amorphous Ga2O3, Ga atom (bonded to 5 O; 3.87 Å from the defect) at an O vacancy holding one H (charge -1; as H on metal; the missing O was bonded to 3 Ga; nearest metals Ga at 1.8 Å, Ga at 1.9 Å, Ga at 2.4 Å, Ga at 3.3 Å and Ga at 3.6 Å)
functional: HSE06 on r²SCAN geometries
remark: such values missed their lab check; a learned potential made the glass; metals trap two of the electrons, and in HSE06 such forms are almost never as stable as charge +1; the sign means little, as η is near 1
quadrupole interaction constant C_Q of the ⁷¹Ga nucleus: -16.9 MHz

Ni(111) with adsorbed CCHNCC
functional: rev-vdW-DF2
net adsorbate charge (Bader partitioning of the electron density): -0.92 e
ΔΦ (after minus before adsorption) at one adsorbate per 0.85 nm²: -0.06 eV
top harmonic vibrational frequency of the adsorbed species: 3065 1/cm

InAs:Si (F-43m, N_Si = 2.8×10²⁰ cm⁻³, 1.56% of In sites), neutral dopants in a periodic supercell, lattice constants fixed at the undoped r2SCAN+rVV10 values, without SOC
functional: TASK on r²SCAN geometries
remark: the same calculation in HSE06 missed its lab check
calculated change in the gap between the host-like VBM and CBM on doping: -0.052 eV

the reaction SiH2F* → SiHF* + H* on Ru/Si-terminated CsCl-type RuSi(110)
functional: optB88-vdW//rev-vdW-DF2
remark: the same calculation in rev-vdW-DF2 missed its lab check
E_TS − E_IS, with the adsorbed reactant as initial state: 0.57 eV